MACE-MPA-0 (machine-learned potential) run on V5Al4 intermetallic in I4/mmm finished: lowest optical phonon at the zone centre (negative if imaginary) = 115.8 cm⁻¹
revPBE0 run on Ca2HfO4 in I4/mmm, at 15 GPa finished: computed band gap = 5.92 eV